At the r2SCAN+rVV10 level, isolated Cr atom on free-standing monolayer h-BN with a tetravacancy (one N and its 3 neighbours removed) whose 6 rim sites are occupied by O (as adsorbed) shows a Bader effective charge of Cr, positive for electron loss of 0.14 e, a Hirshfeld moment on Cr of 5.61 μ_B, a total magnetisation of 6 μ_B, a shortest Cr–O interatomic distance of 2.97 Å and a shortest Cr–B interatomic distance of 3.29 Å.